Task: estimate the hybrid DFT (HSE06) result for Ga3Al3P5As [P3m1, trigonal].
Answer: calculated band gap 1.9 eV